DFT results

| crystal | symmetry | functional | result |
|---|---|---|---|
| cubic MgRuRhSi | F-43m | DFT (r2SCAN) | reflectivity (450 nm) 41 %; reflectivity (550 nm) 44 %; reflectivity (633 nm) 41 %; reflectivity (650 nm) 40 % |
| cubic Sc6Ti7Ni16 | Fm-3m | DFT (r2SCAN) | Im ε_inter at ħω = 0.5 eV 82; Im ε_inter at ħω = 0.75 eV 70; Im ε_inter at ħω = 1 eV 51; Im ε_inter at ħω = 1.25 eV 32; Im ε_inter at ħω = 1.5 eV 20; Im ε_inter at ħω = 2 eV 28 |
| tetragonal CrRu4Al3 | P4/mmm | DFT (r2SCAN) | bulk modulus B_0 224 GPa |
| orthorhombic YbPd | Pnma | DFT (r2SCAN) | ρλ figure of merit along the worst transport axis 29.8 ×10⁻¹⁶ Ω m² |